Simulation summary

compound	theory	nearest surface Rh distance from adsorbate Cl [Å]	nearest surface Rh distance from adsorbate B [Å]	longest chlorine-boron bond length in the adsorbate [Å]
BCl3 adsorbed on Rh(211)	rev-vdW-DF2	2.42	2.23	1.90